formula & case & theory & remark & log10 of the net turnover frequency in s⁻¹ at 150 °C, neglecting competing reactions & log10 of the net turnover frequency in s⁻¹ at 250 °C, neglecting competing reactions & log10 of the net turnover frequency in s⁻¹ at 350 °C, neglecting competing reactions & log10 of the net turnover frequency in s⁻¹ at 450 °C, neglecting competing reactions \\
\hline
amorphous SiO2 with 4.1 OH per nm² & reaction O-H* + SiPh(OMe)3 → O-SiPh(OMe)2* + MeOH (SiPh(OMe)3 = trimethoxy(phenyl)silane), 1.45 nm² cell, gas at 10 Pa & transition-state theory on rev-vdW-DF2//r2SCAN+rVV10 & this method missed its lab check on sticking probabilities; one patch of a glass that a learned potential made; the slab has a lower form & -5.1 & -5.0 & -5.0 & -5.0 \\